Simulation summary

Ru(0001), with a quarter layer of O in hcp hollows (2×2), reaction HfCp(NMe2)3 → C11H22HfN3* + H* (by C-H scission, on the surface's metal atoms; HfCp(NMe2)3 = (cyclopentadienyl)tris(dimethylamido)hafnium), 1.01 nm² cell, gas at 10 Pa / transition-state theory on rev-vdW-DF2//r²SCAN+rVV10 (remark: this method missed its lab check on sticking probabilities; assumes that the H is carried off; crowded by its periodic images; the adsorbed molecule has a nearly broken bond; with estimated vibrations) / log10 of net reaction events per site per second at 150 °C, disregarding competing reactions: 4.1 / log10 of net reaction events per site per second at 250 °C, disregarding competing reactions: 4.1 / log10 of net reaction events per site per second at 350 °C, disregarding competing reactions: 4.0 / log10 of net reaction events per site per second at 450 °C, disregarding competing reactions: 4.0
aminated monoclinic HfO2(001), with 3.8 bridging NH2 and 3.8 bridging OH per nm², reaction MoO2Cl2 → MoO2Cl(H)* + Cl* (addition of the surface's O-H to its oxo ligand, with what it took from the surface in brackets, in which further bonds part too), 1.06 nm² cell, gas at 10 Pa / transition-state theory on optB88-vdW//r²SCAN+rVV10 (remark: r2SCAN+rVV10 missed its lab check on sticking probabilities; a lower path may exist; other bonds change too; the product can fall back, so it assumes a further step that takes 1 s; the saddle may be that of another motion; the slab has a lower form; with estimated vibrations) / log10 of net reaction events per site per second at 150 °C, disregarding competing reactions: -1.4 / log10 of net reaction events per site per second at 250 °C, disregarding competing reactions: -1.2 / log10 of net reaction events per site per second at 350 °C, disregarding competing reactions: -2.1 / log10 of net reaction events per site per second at 450 °C, disregarding competing reactions: -3.7
clean TiN(100), reaction [CH3O]* + Mo(cht)(CO)3 → [CH3O]Mo(cht)(CO)2* + CO (Mo(cht)(CO)3 = tricarbonyl(cycloheptatriene)molybdenum) at a full inhibitor layer of trimethoxy(propyl)silane (bound by Si(nPr)(OMe)3 → SiC5H13O2* + CH3O*; 1.7 per nm²), cell footprint 1.78 nm², gas pressure set to 10 Pa / transition-state theory on r²SCAN+rVV10 (remark: not checked against measurements; a spectator ligand has slipped on or left its metal; an unconfirmed saddle; the separated products may be too high; with estimated vibrations) / log10 of net reaction events per site per second at 150 °C, disregarding competing reactions: -14.2 / log10 of net reaction events per site per second at 250 °C, disregarding competing reactions: -12.1 / log10 of net reaction events per site per second at 350 °C, disregarding competing reactions: -10.7
bare tungsten(110), reaction [C4H9S]* + AlCl3 → Cl* + [C4H9S]AlCl2* at a full inhibitor layer of butanethiol (bound by BuSH → C4H9S* + ½ H2; 6.1 per nm²), less one molecule per cell,, cell footprint 1.48 nm², gas pressure set to 10 Pa / transition-state theory on rev-vdW-DF2//r²SCAN+rVV10 (remark: not checked against measurements; from a constrained structure, not a true saddle; other bonds change too; the reference layer relaxed to a lower form; the top may be a constrained point on the way into the layer; with estimated vibrations) / log10 of net reaction events per site per second at 150 °C, disregarding competing reactions: -3.2 / log10 of net reaction events per site per second at 250 °C, disregarding competing reactions: -2.6 / log10 of net reaction events per site per second at 350 °C, disregarding competing reactions: -2.5
Cu(100) + ½ ML Cl (4-fold hollow, c(2×2)), reaction Ru(tmm)(CO)3 → C7H5O3Ru* + H* (by C-H scission, on the surface's metal atoms; Ru(tmm)(CO)3 = tricarbonyl(trimethylenemethane)ruthenium), cell footprint 1.01 nm², gas pressure set to 10 Pa / transition-state theory on rev-vdW-DF2//r²SCAN+rVV10 (remark: this method missed its lab check on sticking probabilities; a higher saddle may lie on the way; assumes that the H is carried off; with estimated vibrations) / log10 of net reaction events per site per second at 150 °C, disregarding competing reactions: -26.9 / log10 of net reaction events per site per second at 250 °C, disregarding competing reactions: -21.9 / log10 of net reaction events per site per second at 350 °C, disregarding competing reactions: -18.5 / log10 of net reaction events per site per second at 450 °C, disregarding competing reactions: -16.0
amorphous MoO3 with 4.1 OH per nm² (a model of molybdenum's native oxide), reaction O-H* + Ru(tmm)(CO)3 → O-Ru(CO)3(tmm·H)* (Ru(tmm)(CO)3 = tricarbonyl(trimethylenemethane)ruthenium) at a full inhibitor layer of aniline (bound by aniline + OH* → C6H6N* + H2O; 2.7 per nm²), less one molecule per cell,, 1.46 nm² cell, gas at 10 Pa / transition-state theory on optB88-vdW//r²SCAN+rVV10 (remark: not checked against measurements; a structure isn't fully relaxed; from a constrained structure, not a true saddle; one patch of a glass that a learned potential made; the product can fall back, so it assumes a further step that takes 1 s; with estimated vibrations) / log10 of net reaction events per site per second at 150 °C, disregarding competing reactions: -6.4 / log10 of net reaction events per site per second at 250 °C, disregarding competing reactions: -7.6 / log10 of net reaction events per site per second at 350 °C, disregarding competing reactions: -8.5
bare molybdenum(110), reaction Al(iBu)3 → Al(iBu)2* + iBu* (Al(iBu)3 = triisobutylaluminium) at a full inhibitor layer of butanethiol (bound by BuSH → C4H9S* + ½ H2; 5.9 per nm²), cell footprint 1.54 nm², gas pressure set to 10 Pa / transition-state theory on r²SCAN+rVV10 (remark: not checked against measurements; a surface atom is drawn up, over an unknown barrier; from a constrained structure, not a true saddle; its electronic state is in doubt; the final products' energy is unknown; the inhibitors move aside, over an unknown barrier; with estimated vibrations) / log10 of net reaction events per site per second at 150 °C, disregarding competing reactions: -94.6 / log10 of net reaction events per site per second at 250 °C, disregarding competing reactions: -77.2 / log10 of net reaction events per site per second at 350 °C, disregarding competing reactions: -65.4
dried amorphous SiO2, with strained, exposed Si and 1.4 free OH per nm², reaction [C2H6N]* + Ru(EtCp)2 → EtCp* + [C2H6N]Ru(EtCp) (Ru(EtCp)2 = bis(ethylcyclopentadienyl)ruthenium) at a full inhibitor layer of (dimethylamino)trimethylsilane (bound by SiMe3(NMe2) → SiC3H9* + C2H6N*; 0.7 per nm²), 1.45 nm² cell, gas at 10 Pa / transition-state theory on r²SCAN+rVV10 (remark: not checked against measurements; a higher saddle may lie on the way; from a constrained structure, not a true saddle; one patch of a glass that a learned potential made; the slab has a lower form; with estimated vibrations) / log10 of net reaction events per site per second at 150 °C, disregarding competing reactions: -44.4 / log10 of net reaction events per site per second at 250 °C, disregarding competing reactions: -36.6 / log10 of net reaction events per site per second at 350 °C, disregarding competing reactions: -31.2